{"formula": "AlAsSe4", "sg": "C2/c, no. 15", "xc": "r²SCAN+rVV10", "m*_DOS (electrons) [m0]": 0.76, "conduction-band effective DOS at 300 K [cm^-3]": 1.7e+19, "gap to the next-higher conduction band [eV]": 0.90, "effective mass of a hole (m*h) [m0]": 2.5, "valence-band density-of-states effective mass [m0]": 3.9, "effective density of states in the valence band at 300 K [cm^-3]": 1.9e+20}
{"formula": "MoP4O12", "sg": "P-1, no. 2", "xc": "r²SCAN+U", "mean atomic volume [Å³/atom]": 13.0}
{"formula": "KMn5S8", "sg": "P-1, no. 2", "xc": "r²SCAN", "net magnetic moment μ [Bohr magnetons per atom]": 0.00}
{"formula": "orthorhombic-I ZrO2", "sg": "Pbca, no. 61", "xc": "r²SCAN shifted to the HSE06 gap", "n∞": 2.12, "ε_inf": 4.49, "589 nm refractive index": 2.16, "zero-frequency electronic birefringence Δn(0)": 0.069, "optical birefringence at 589 nm": 0.075, "constringence": 39, "measured": "ZrO2 (phase not stated): refractive index 2.2 (average index), electronic permittivity 4.8 (from refractive index squared), size of the birefringence 0.07"}
{"formula": "NiAuIn4", "sg": "P4/mmm", "xc": "r²SCAN", "remark": "metallic, and in good metals electrons carry most of the heat", "Wiedemann–Franz estimate of κe at T = 300 K [W m⁻¹ K⁻¹]": 110, "bulk-to-shear modulus ratio": 2.54, "longitudinal speed of sound [km/s]": 3.74, "transverse wave speed cT [km/s]": 1.90, "mean sound velocity vm [km/s]": 2.13, "Debye temp. [K]": 228, "κ_min [W m⁻¹ K⁻¹]": 0.54}
{"formula": "MoBr3Cl", "sg": "C2/m, no. 12", "xc": "r²SCAN+U+rVV10", "NN Mo–Cl separation [Å]": 2.48, "NN Mo–Br separation [Å]": 2.50}
{"formula": "LaGa5", "sg": "I4/mmm", "xc": "r²SCAN", "intraband plasma frequency [eV]": 3.85, "rms band velocity at the Fermi level [×10⁵ m/s]": 7.18, "ρλ [×10⁻¹⁶ Ω m²]": 25.6, "minimum plasma energy ħω_p [eV]": 2.03, "highest plasma frequency ωp in any direction [eV]": 4.49, "product of bulk resistivity and mean free path (ρ0λ) along the optimal axis [×10⁻¹⁶ Ω m²]": 19.1}
{"formula": "NbNi4Ag", "sg": "F-43m, no. 216", "xc": "r²SCAN", "density of states at the Fermi level [per eV per atom]": 0.54}